DFT results

crystal  symmetry  case  functional  remark  axial ⁹¹Zr hyperfine coupling b (A∥ = a + 2b) [MHz]
ordered Hf<sub>0.5</sub>Zr<sub>0.5</sub>O<sub>2</sub>  Pc  La<sub>Zr</sub>-Sc<sub>Hf</sub> associate, polar orthorhombic phase, Hf and Zr in alternate (001) planes, charge -1, spin 1/2, about C1 symmetry, nucleus: Zr with 7 O at 2.03 to 2.28 Å, 2.09 Å from the atom with the most spin  DFT-HSE06  this charge is never the stable one; the isotropic part lacks core polarization  -0.56
monoclinic ZrO2  P21/c  Ga on Zr's site next to N on O's site, charge +1, spin 1/2, on the O site with 3 Zr at a mean 2.09 Å, about C1 symmetry, nucleus: Zr with 7 O at 2.02 to 2.37 Å, 3.29 Å from the atom with the most spin  DFT-HSE06  this charge is never the stable one; the isotropic part lacks core polarization  -2.01
zircon-type ZrSiO<sub>4</sub>  -  Al<sub>Si</sub>-N<sub>O</sub> associate, charge +3, spin 1/2, about C1 symmetry, nucleus: Zr with 8 O at 2.02 to 2.44 Å, 3.31 Å from the atom with the most spin  PBEsol on HSE06 geometries  the isotropic part lacks core polarization  -3.96